Calculated properties

## VZrSe4 (#10)
PBEsol+DMFT results
maximum dynamically screened moment of a d shell in the paramagnetic state: 1.185 Bohr magnetons
instantaneous d-shell moment (maximum over sites): 2.062 Bohr magnetons
quasiparticle mass enhancement 1/Z: 2.000

## silicon monophosphide (SiP) (#160)
r2SCAN+D3(BJ) results
conduction-band effective mass: 0.30 m_e

## PdCo5 (#123)
PBEsol+DMFT results
maximum dynamically screened moment of a d shell in the paramagnetic state: 1.046 Bohr magnetons
instantaneous d-shell moment (maximum over sites): 1.696 Bohr magnetons
quasiparticle mass enhancement 1/Z: 2.574

## SnGe4C(100) slab (#119), slab thickness 3.8 Å, H-passivated
DFT-LDA results
ionization energy: 4.08 eV